## cubic Ta3Ba4NaO12 (Im-3m, #229)
PBEsol results
m_e*: 0.76 m0

## orthorhombic Mo5Al (Cmmm, #65), -0.75% equibiaxial strain in (010)
r²SCAN results
density of states N(E) averaged over approximately E_F ± 0.2 eV: 0.765 states/eV per atom
E_strained − E_unstrained: 1.771 meV atom⁻¹
half-trace of the in-plane stress tensor (compression negative): -2.416 GPa